DFT results

Crystal; Space group; System; Functional; Result
D0c Pt₃Al; -; Ag(Al), 1-in-8 replacement; HSE06; electronic density of states near the Fermi level (within about 0.4 eV) 0.527 states/eV per atom
CoAuSn₂; P3̄m1, No. 164; Cu(Au), doped with 25% copper; r2SCAN-L; electronic density of states near the Fermi level (within about 0.4 eV) 0.614 states/eV per atom
Ba₃Au; Cmcm, No. 63; V(Ba)× (14-fold site), supercell size: 24 atoms; HSE06; electronic density of states near the Fermi level (within about 0.4 eV) 1.024 states/eV per atom
TaMoS₃Te; P2/m, No. 10; W(Mo), 1-in-4 replacement; vdW-DF; electronic density of states near the Fermi level (within about 0.4 eV) 0.485 states/eV per atom
Fe2O3; R-3c; Te substituting for Fe, 1 in 16; r2SCAN+rVV10; "electronic density of states near the Fermi level (within about 0.4 eV) 0.341 states/eV per atom; spin polarisation near the Fermi level -96.68 %; net spin magnetic moment per cell 72 μ_B; max. atomic spin moment m_s 4.029 μ_B"
MgIrGe; P-62m; -; HSE06; electronic density of states near the Fermi level (within about 0.4 eV) 0.233 states/eV per atom
RbCu₄Se₃; P4/mmm, No. 123; -; optB88-vdW; electronic density of states near the Fermi level (within about 0.4 eV) 0.496 states/eV per atom
LaScPd₆; P4/mmm, No. 123; Sc(Pd)× (next to 8 Pd and 4 Sc), supercell size: 32 atoms; optB86b-vdW; electronic density of states near the Fermi level (within about 0.4 eV) 0.244 states/eV per atom